{"compound": "Ba4Zr3O10", "space_group": "I4/mmm, No. 139", "system": "interstitial H atom", "method": "HSE06 hybrid DFT", "(+/-) defect level above the top of the valence band [eV]": 3.34, "(+/-) defect level below the bottom of the conduction band [eV]": 1.35}
{"compound": "(010)-oriented VP2O7 surface", "space_group": "Fdd2, No. 43", "system": "terminated by O over P", "method": "r²SCAN+U", "μ_loc (topmost V atoms) [Bohr magnetons]": 0.71}
{"compound": "corundum (Al2O3)", "system": "Li dopant on an Al site", "method": "HSE06 hybrid DFT", "remark": "shallow levels aren't counted", "lowest charge at which the defect is stable [e]": -2}
{"compound": "W3MoSe8", "space_group": "P-6m2", "system": "(0001) surface, ending in Se over W, Se, Se and Mo, from the bulk band edges", "method": "r²SCAN+rVV10", "ionization energy [eV]": 5.06}
{"compound": "(111)-oriented Mg3Hf2ZrN6 surface", "space_group": "C2/m, No. 12", "system": "terminated by MgHfN2 over MgZrN2", "method": "r2SCAN meta-GGA", "γ_surf [J m-2]": 2.02}
{"compound": "MgNH", "space_group": "P6/m, No. 175", "system": "Zn dopant on a Mg site, Wyckoff position 6k (0.13, 0.72, 0.5)", "method": "r²SCAN with HSE06 band edges", "(+/0) defect level above the top of the valence band [eV]": 0.61, "donor ionization energy (+/0) [eV]": 2.90}
{"compound": "(001)-oriented CuCd2GaTe4 surface", "space_group": "I-42m, No. 121", "system": "terminated by half a layer of Cd over 2 Te, from the bulk band edges", "method": "r²SCAN+rVV10", "ionization energy [eV]": 4.74}
{"compound": "(210)-oriented Sr3NF3 surface", "space_group": "Pm-3m, No. 221", "system": "terminated by SrF2 over Sr2NF and, on the other side, terminated by Sr2NF over SrF2", "method": "r2SCAN meta-GGA", "averaged surface energy E_surf [J m-2]": 0.70, "energy of occupied surface states above the valence band maximum [eV]": 0.15, "surface LUMO depth below the bulk conduction band minimum [eV]": 0.56, "average tensile surface stress (τ_11 + τ_22)/2 [N/m]": 0.5}